r²SCAN run on hcp-Ru STGB (11-24)[1-100] with Cu solute, substitutional at a Ru site 1.2 Å from the GB plane, one solute per 0.65 nm² (remark: this method missed its lab check) finished: E_seg relative to a substitutional site in bulk Ru (negative if bound) = -0.45 eV